Computed values

Crystal & Symmetry & Case & Method & Remark & Result \\
\hline
2-atom palladium cluster on the (0001) surface of ruthenium & - & most stable horizontal arrangement & r2SCAN+rVV10 & - & minimum Pd–Pd distance within the cluster 2.75 angstrom; d_min to surface Ru 2.57 angstrom; cluster charge by Bader (QTAIM) partitioning -0.32 e; net Hirshfeld spin moment of the cluster 0.0 Bohr magnetons; adhesion energy relative to the free cluster frozen in its supported geometry (positive = bound) 7.16 eV \\
wurtzite AlN co-doped with Ca (8.33% of cation sites) and Zr (8.33% of cation sites) & - & (0001) film, +1% biaxial strain, one Al40Ca4Zr4N48 SQS & DFT (LDA) & the same calculation in r2SCAN+rVV10 missed its lab check & ion-clamped dielectric constant perpendicular to c 5.05; εzz^∞ (z ∥ c) 5.31 \\
O-precovered Mo(110) (11.4 O per nm²) with adsorbed CO & - & 1.75 nm² of surface per periodic cell & RPBE//rev-vdW-DF2 & the same calculation in rev-vdW-DF2 missed its lab check on clean surfaces; the layer rearranges into a higher form than its reference, and a lower one may exist; the layer has a lower arrangement that the search missed; the clean surface's cell may differ in width & ΔE_ads relative to the clean surface (positive = weaker adsorption) 0.96 eV \\
zircon-type HfSiO4 & - & oxygen divacancy, charge -1, spin 1/2, about C1 symmetry, nucleus: Hf with 7 O at 2.11 to 2.28 Å, 3.49 Å from the atom with the most spin & PBEsol on HSE06 geometries & hardly checked against measurements for such a metal; this charge is never the stable one; the orbital term is left out, and may be large; the isotropic part lacks core polarization & isotropic component of the ¹⁷⁷Hf hyperfine tensor 42.6 MHz; axial part (A∥ − A_iso)/2 of the ¹⁷⁷Hf hyperfine tensor 5.06 MHz \\
nickel silicide (NiSi2) & Fm-3m & tungsten incorporated on the nickel sublattice & PBEsol + defect scattering theory & not checked against measurements; the real crystal may never be dilute in its defects & residual resistivity per atomic percent in the dilute limit 22.4 μΩ cm per at.% \\
Na dissolved interstitially in a-SiCN:H with 39% H & - & charge q = +1, average of all cells & PBEsol on r2SCAN geometries & not checked against measurements; the glass is a bond-switching model & overall barrier to travel 10 Å from the most stable position 0.84 eV \\
B-Nb2O5 & C2/c & magnesium incorporated on the niobium sublattice, μi = μi(pure element) for every species & rev-vdW-DF2 with HSE06 band edges & not checked against measurements & defect formation energy E^f for a mid-gap Fermi level 4.48 eV; ground-state defect charge for EF − EV = Eg/2 -3 e \\
C2 on Co/Si-terminated CoSi(100) with 15.4 preadsorbed Si atoms per nm² & - & 1.17 nm² of surface per periodic cell & rev-vdW-DF2 & the surface itself rearranges & net Bader charge of the adsorbate -3.15 e; work function change upon adsorption, ΔΦ 0.02 eV; highest harmonic vibrational frequency of the adsorbate 1073 cm^-1 \\
a-GaZnO (Ga:Zn = 5:1) & - & Ga atom (neighbours O at 1.82, 1.83, 1.86 and 1.88 Å; H at 2.19 Å; nearest metal Ga at 3.01 Å; 2.19 Å from the defect) at interstitial H (charge 0; as H on metal; nearest metals Zn at 1.9 Å, Ga at 1.9 Å, Ga at 2.2 Å, Ga at 2.9 Å and Zn at 2.9 Å) & LAK on r2SCAN geometries & a learned potential made the glass; this form is never the stable one in HSE06 & s-channel spin population in the atom's projector augmented-wave sphere -0.004 electrons; l = 1 projected spin population in the atom's PAW augmentation sphere -0.006 electrons; d spin density integrated over the atom's PAW sphere -0.001 electrons \\
beta-Si3N4 & P63/m & antisite silicon on the nitrogen sublattice, charge +2, C1 but nearly C3 symmetry, atom: the defect's Si, with 1 N and 3 Si as neighbours & DFT-r2SCAN & - & largest principal self-force constant with all other atoms frozen 23.6 eV/Å²; on-site force constant along the intermediate principal axis (all other atoms fixed) 19.5 eV/Å²; minimum principal value of the onsite force-constant tensor Φii (all other atoms clamped) 14.7 eV/Å² \\
wurtzite ZnO alloyed with Mg at 16.7% of the cation sites & - & (0001) film, +3% biaxial strain, one Zn40Mg8O48 SQS & DFT-r2SCAN & not checked against measurements & electromechanical coupling coefficient k_t² 22.5 % \\
HI adsorbate on a Sc/Si-terminated ScSi(010) slab (bulk axes c < a < b) & - & - & detailed balance with unit sticking on optB88-vdW//rev-vdW-DF2 & the same calculation in rev-vdW-DF2 missed its lab check on binding energies & lg(k_des/s⁻¹) at T = 200 °C 7.4; lg(k_des/s⁻¹) at T = 300 °C 8.6; lg(k_des/s⁻¹) at T = 400 °C 9.5 \\
Cu on the Si site at the (110) twin boundary in MnP-type NiSi & - & area per solute atom of 0.68 nm² & DFT-r2SCAN & not checked against measurements; the fracture surfaces are metastable & ΔW_sep per solute atom (Rice-Wang), solute at the most stable site of either fracture surface, negative for embrittlement 0.41 eV; change in work of separation per area, solute in the most favourable surface site on either side of the fracture 0.10 J/m^2; FS segregation energy of the solute from a substitutional site in bulk NiSi, minimum-energy site on either fracture surface (negative = bound) -0.26 eV \\
AlF2I* dissociation to AlF2* + I* on the IrAl(110) surface exposing both Al and Ir & - & - & rev-vdW-DF2 & DFT didn't follow the whole path & dTS(Al-I), breaking bond 3.02 angstrom; ν‡ (magnitude of the imaginary frequency, fixed slab) 35 cm^-1; net charge on the adsorbate at the saddle point (Bader partitioning) 0.09 e; ΔZPE‡ (forward) -0.01 eV \\
the gas-phase dissociative electron attachment e⁻ + MnOBr2 → MnBr2 + O⁻ & - & - & r2SCAN-D4//ωB97X-D3(BJ) & not checked against measurements & thermochemical threshold at 0 K 1.82 eV \\
hexagonal SiC (4H, P6₃mc) with 1.3×10²¹ Ga atoms/cm³ occupying 2.78% of the Si positions & - & neutral impurity under periodic boundary conditions, hexagonal-layer site surrounded by 4 C, site-symmetry group 3m, cell held at the undoped r2SCAN lattice, without spin-orbit coupling & HSE06 on r2SCAN geometries & not checked against measurements; another form is close in energy, and other methods may prefer it & Fermi level position below the valence band maximum 0.187 eV; EC − EF 3.179 eV \\
surface reaction Al(CH3)2_ads → Al(CH3)_ads + CH3_ads over Ni(111) & - & - & rev-vdW-DF2 & - & dTS(Al-C), breaking bond 2.42 angstrom; ν‡ (magnitude of the imaginary frequency, fixed slab) 70 cm^-1; net charge on the adsorbate at the saddle point (Bader partitioning) 0.91 e; ΔZPE‡ (forward) -0.01 eV \\
alpha-quartz SiO2 & - & aluminum incorporated on the silicon sublattice paired with magnesium incorporated on the silicon sublattice, charge -1, atom: Mg with 4 O at 1.80 to 2.02 Å, part of the defect & HSE06 ΔSCF on r2SCAN geometries & such values missed their lab check, which had only other elements; the frozen core may make Mg's shifts 10 to 20% too large & Mg 2p core-level shift with respect to Mg_Si in the -2 charge state 2.99 eV \\
hydroxylated monoclinic ZrO2(-111), with 4.5 bridging OH per nm² & - & H2O adsorbed on a full inhibitor layer of (dimethylamino)trimethylsilane (bound by SiMe3(NMe2) + H* → SiC3H9* + C2H7N; 3.0 per nm²), 1.33 nm² cell & r2SCAN+rVV10 & this method missed its lab check on layers' densities and losses & adsorption energy of the intact molecule, negative when bound -0.89 eV \\
5-atom gold cluster on the (111) surface of platinum & - & best structure from the search, no reaction with the substrate & DFT-PBEsol & the same calculation in r2SCAN+rVV10 missed its lab check; a larger cell may hold a lower, longer shape & energy gain per atom on clustering of isolated adatoms (positive if clustering is favorable) 0.30 eV; energy required to detach a single atom from the cluster onto the bare surface as an isolated adatom 0.49 eV; formation energy per atom with respect to bulk metal 0.21 eV; per-atom atomization energy of the supported cluster, to free atoms and the bare surface 3.53 eV; fragmentation energy into adsorbed clusters of 3 and 2 atoms 0.71 eV \\
substrate-free Hf0.5Zr0.5O2 film with a thickness of 6 cation layers, cut parallel to the (001) plane of the polar Pca21 crystal & - & polar axis c, Hf and Zr in alternate planes, at -3% biaxial strain, with 1 × (OH⁻ added on the positive face and H⁺ added on the negative face) per 25 Å² cell & r2SCAN+rVV10 & not checked against measurements & ⟨q_Bader⟩ of cations in cation layer 1 (numbered from the surface that P points to) 2.62 e; ⟨q_Bader⟩ of cations in cation layer 2 (numbered from the surface that P points to) 2.66 e; ⟨q_Bader⟩ of cations in cation layer 3 (numbered from the surface that P points to) 2.66 e; ⟨q_Bader⟩ of cations in cation layer 4 (numbered from the surface that P points to) 2.66 e; ⟨q_Bader⟩ of cations in cation layer 5 (numbered from the surface that P points to) 2.66 e; ⟨q_Bader⟩ of cations in cation layer 6 (numbered from the surface that P points to) 2.62 e \\
low-density a-InGaZnO4 (ρ = 5.24 g/cm³) & - & H atom (of a hydroxyl; nearest O at 0.973 and 2.39 Å; its O has In at 2.11 Å (which has 5 O), Zn at 2.17 Å (4 O), Zn at 2.19 Å (4 O)) at interstitial H (charge +1; as a hydroxyl; nearest metals In at 2.6 Å, Zn at 2.7 Å, Zn at 2.7 Å, Zn at 2.7 Å and Ga at 3.3 Å) & HSE06 on r2SCAN geometries & such values missed their lab check, which had only other elements; a learned potential made the glass & ²H QCC (C_Q) 0.280 MHz; quadrupolar asymmetry parameter ηQ 0.03 \\
gas-phase reaction InCl3(CO) → InCl3 + CO & - & - & CCSD(T)//PBE0-D3(BJ) & - & bond dissociation enthalpy (BDE) at 298 K 31.5 kJ/mol \\
Mg-doped antipolar orthorhombic Pbca HfO2 with 3.12% Mg on the cation sites and 1.56% charge-compensating O vacancies on the O sites & - & in-plane lattice fixed to the polar phase's (001) plane at +3% biaxial strain, most stable orientation of this phase, one Hf31MgO63 special quasirandom structure & HSE06 on r2SCAN+rVV10 geometries & not checked against measurements & relative energy with respect to the ferroelectric Pca2_1 film -16.0 meV per formula unit \\